HSE06 run on magnesium scandium selenide spinel(111) surface, terminated by a half layer of Sc over Mg, from the bulk band edges finished: electron affinity = 3.7 eV
r2SCAN run on cubic SnSrF₆(110) surface (Fm3̄m), terminated by 2 F over SrSnF₂, from the bulk band edges finished: electron affinity = 3.4 eV
HSE06 run on triclinic barium pyrosulfate (BaS₂O₇) (P1̄), (101) surface, terminated by O over O, from the bulk band edges finished: electron affinity = 2.0 eV
HSE06 run on Cr2(SO4)3 (R-3), (10-14) surface, ending in O over CrO2, from the bulk band edges finished: electron affinity = 3.7 eV